Computed values

1. Ga3AlPAs3 (space group P3m1), +2% biaxial strain in the (10-10) plane: r2SCAN hole effective mass (harmonic mean over directions) 0.186 mₑ, ΔE vs. the undeformed cell 8.873 meV atom⁻¹, average in-plane stress (tensile positive) 3.191 GPa
2. beta-CrPO₄, FM: WC magnetic moment per atom 0.50 Bohr magnetons per atom